DFT results

Task: estimate the r2SCAN result for Nb2V5Mo5 (C2/m).
Answer: formation energy from the elements -0.08 eV per atom